Computed values

DFT-HSE06 gives B-site Ge (site 1 of 2) in beta-ZnB4O7 (1 in 16) a calculated maximum bandgap in the neighbourhood of the Fermi energy of 3.546 eV, a calculated HOMO-LUMO energy gap ΔEHL of 2.012 eV, a total magnetic moment per cell of 1 μB and a maximum atom-resolved spin moment of 0.381 μB. DSH gives a neutral Ga vacancy (site 1 of 2) in Zn3Ga2Se6 (space group R3) (44-atom cell) a calculated maximum bandgap in the neighbourhood of the Fermi energy of 1.704 eV, a total magnetic moment per cell of 3 μB and a maximum atom-resolved spin moment of 0.458 μB. MS1 predicts that Se-site Sb (site 1 of 6) in a sheet of ordered W0.2Mo0.8S0.8Se1.2 (1 in 12) has a calculated maximum bandgap in the neighbourhood of the Fermi energy of 1.399 eV and a calculated HOMO-LUMO energy gap ΔEHL of 0.052 eV. DFT-HSE06 gives Pb substituting for In (site 2 of 2) in Sc3In2AlN6 (space group Amm2) (12.5% Pb) a calculated maximum bandgap in the neighbourhood of the Fermi energy of 1.963 eV and a calculated HOMO-LUMO energy gap ΔEHL of 0.000 eV.